Calculated properties

At the DFT (r2SCAN) level, Ni4PtZn (Cmmm) shows an average volume per atom of 11.8 Å3/atom.
According to DFT (r2SCAN), Ni5PtSn2 (I4/mmm) has an average volume per atom of 13.3 Å3/atom.
According to DFT (r2SCAN), Fe7Si2Y3 (R-3m, no. 166) has an average volume per atom of 15.5 Å3/atom.
According to DFT (r2SCAN), Rb3In(OH)6 (R-3c) has an average volume per atom of 13.6 Å3/atom.
According to DFT (r2SCAN), As4NiRh3Sr2 (P-4m2, no. 115) has an average volume per atom of 18.6 Å3/atom.
According to r2SCAN+rVV10, C10H8F5O4Re (P-1, no. 2) has an average volume per atom of 10.0 Å3/atom.
At the r2SCAN+rVV10 level, C18H13BrO2S (P21) shows an average volume per atom of 10.2 Å3/atom.
According to r2SCAN+rVV10, C30H24CoN8O10 (P-1, no. 2) has an average volume per atom of 9.3 Å3/atom.
According to r2SCAN+U, Eu3FeO6 (Cmc21, no. 36) has an average volume per atom of 14.1 Å3/atom.
According to DFT (r2SCAN), Ca5Zn2 (C2/c, no. 15) has an average volume per atom of 33.3 Å3/atom.
At the DFT (r2SCAN) level, BiCuS (Pnma, no. 62) shows an average volume per atom of 23.9 Å3/atom.
At the r2SCAN+rVV10 level, C12H16BrFN2Pd (P-1, no. 2) shows an average volume per atom of 10.1 Å3/atom.
According to DFT (r2SCAN), As2HfSc2 (P4/mbm, no. 127) has an average volume per atom of 19.4 Å3/atom.
At the DFT (r2SCAN) level, Cu2MgPd6 (P42/mnm, no. 136) shows an average volume per atom of 14.3 Å3/atom.
At the r2SCAN+rVV10 level, Br2Cl2Pa (Cmmm, no. 65) shows an average volume per atom of 32.6 Å3/atom.
According to DFT (r2SCAN), CaCo4LaSi2 (P-6m2, no. 187) has an average volume per atom of 18.3 Å3/atom.
According to DFT (r2SCAN), Pd7Pt5 (C2/m, no. 12) has an average volume per atom of 15.2 Å3/atom.
According to DFT (r2SCAN), AgBa2Ge3Mg4 (P-4m2, no. 115) has an average volume per atom of 25.1 Å3/atom.
At the DFT (r2SCAN) level, Al45V7 (C2/m, no. 12) shows an average volume per atom of 15.8 Å3/atom.
At the r2SCAN+rVV10 level, As2Bi2Sr (R-3m, no. 166) shows an average volume per atom of 30.1 Å3/atom.
According to r2SCAN+rVV10, AgCl6OsRb (P1, no. 1) has an average volume per atom of 26.9 Å3/atom.
At the r2SCAN+rVV10 level, Tl3Bi2PuTe6 (C2/m) shows an average volume per atom of 35.1 Å3/atom.
At the r2SCAN+rVV10 level, F9KTe2 (P-1, no. 2) shows an average volume per atom of 15.3 Å3/atom.
According to r2SCAN+rVV10, PdSbSr (I41md, no. 109) has an average volume per atom of 26.7 Å3/atom.
At the DFT (r2SCAN) level, RbKBeH4 (Cmcm) shows an average volume per atom of 16.6 Å3/atom.
At the DFT (r2SCAN) level, CaNi2In5 (Immm) shows an average volume per atom of 21.5 Å3/atom.
At the r2SCAN+U level, K4U3PuO12 (C2/m) shows an average volume per atom of 16.0 Å3/atom.
According to DFT (r2SCAN), SrMnCuAs2 (I-4m2) has an average volume per atom of 20.6 Å3/atom.
According to DFT (r2SCAN), Ba4CaSr (P2/m, no. 10) has an average volume per atom of 59.2 Å3/atom.
According to r2SCAN+rVV10, ClGaHg (P-1, no. 2) has an average volume per atom of 27.0 Å3/atom.
According to DFT (r2SCAN), Zn2GaAl3 (P63/mmc) has an average volume per atom of 15.6 Å3/atom.
At the r2SCAN+rVV10 level, SrAg2SnBr6 (R-3) shows an average volume per atom of 31.2 Å3/atom.